1. rhombohedral InBi₃Sb₆ (space group R3̄m, #166): r²SCAN+rVV10 G 26 GPa, Young's modulus 69 GPa
2. RbSbS2 (space group C2/c): r²SCAN+rVV10 G 6 GPa, Young's modulus 16.3 GPa
3. ZnBe2Te3 (space group I-4m2): r²SCAN+rVV10 G 35 GPa, Young's modulus 88 GPa
4. orthorhombic SrIn₂Se₂S₂ (space group F222, #22): r²SCAN+rVV10 G 19 GPa, Young's modulus 48 GPa
5. orthorhombic Ba₃Be₄Si₄B₄O₂₁ (space group Pmn2₁, #31): r²SCAN G 85 GPa, Young's modulus 206 GPa
6. orthorhombic Cs₂CoUO₆ (space group Immm, #71): r²SCAN+U G 18 GPa, Young's modulus 44 GPa
7. triclinic magnesium wolframate (MgWO₄) (space group P1̄, #2): r²SCAN+U G 51 GPa, Young's modulus 135 GPa
8. rhombohedral ThPt₁₅In₂Sn₂ (space group R3̄m, #166): r²SCAN G 62 GPa, Young's modulus 170 GPa
9. cubic Sc₂Zn₂O (space group Fd3̄m, #227): r²SCAN+rVV10 G 30 GPa, Young's modulus 82 GPa
10. orthorhombic K₂AgAlSb₂ (space group Ibam, #72): r²SCAN G 14 GPa, Young's modulus 36 GPa
11. monoclinic Pd₁₂O₆BrCl₁₁ (space group C2, #5): r²SCAN G 13 GPa, Young's modulus 37 GPa
12. cubic WFe₂Zn (space group Fm3̄m, #225): r²SCAN G 101 GPa, Young's modulus 255 GPa
13. orthorhombic CuNiO₂ (space group Cmmm, #65): r²SCAN+U G 71 GPa, Young's modulus 190 GPa
14. triclinic Sr₄HfN₄ (space group P1̄, #2): r²SCAN G 34 GPa, Young's modulus 90 GPa
15. rhombohedral LiNi₃AlO₈ (space group R3̄m, #166): r²SCAN+U G 89 GPa, Young's modulus 218 GPa
16. Cd2PI (space group Pna21): r²SCAN G 11 GPa, Young's modulus 30 GPa
17. tetragonal Sc₃Rh₄Al (space group P4/mmm, #123): GGA-PBEsol G 72 GPa, Young's modulus 188 GPa
18. monoclinic Rb₂ZnGeTe₄ (space group C2/c, #15): r²SCAN+rVV10 G 7 GPa, Young's modulus 19 GPa
19. Ag2In2TeSe3 (space group C2): r²SCAN+rVV10 G 13 GPa, Young's modulus 35 GPa
20. monoclinic Fe₆Si₆H (space group P2₁, #4): r²SCAN G 133 GPa, Young's modulus 332 GPa
21. Li2CdSnS4 (space group Pmn21), no spin: r²SCAN+rVV10 G 16 GPa, Young's modulus 42.5 GPa
22. hexagonal Ta₅S₈ (space group P6₃/mmc, #194): r²SCAN G 72 GPa, Young's modulus 175 GPa
23. orthorhombic GdTiMoO₆ (space group Pna2₁, #33): r²SCAN+U G 87 GPa, Young's modulus 225 GPa
24. cubic TiWRe₂ (space group Fm3̄m, #225): r²SCAN G 159 GPa, Young's modulus 407 GPa